Computed values

Within AM05, Mg2SnO4 [Pbam] is found to have a computed lowest direct bandgap of 2.610 eV.

Within optB88-vdW, ZrSe2 [P-3m1, #164] is found to have a wavenumber of the lowest-lying optical phonon at the Brillouin zone centre (negative if imaginary) of 96.97 cm-1.